crystal, symmetry, system, method, result
MgCd2HgS4, "P3m1, trigonal", -, PET-OMat-S (machine-learned potential), lowest zone-centre optic mode frequency (negative when imaginary) 25.71 cm-1
Ta3V, "P2/m, monoclinic", -0.8% biaxial strain in the (001) plane, PET-OMAD-S (machine-learned potential), volume 16.6 Å^3/atom
PdAuSn8, "C222, orthorhombic", +1.5% biaxial strain in the (001) plane, PET-OMat-S (machine-learned potential), strain energy per atom 2.690 meV per atom; average in-plane stress (σ_xx + σ_yy)/2 (tensile > 0) 1.068 GPa
NiAg, "R-3m, rhombohedral", -, GGA-PBEsol, volumetric mass density 10.20 g/cm^3; mean nearest-neighbour (NN) spacing 2.662 Å; cell parameter a 2.691 Å; unit-cell edge length c 12.97 Å; mean bond length between the Ag site and its 12 nearest neighbours 2.676 Å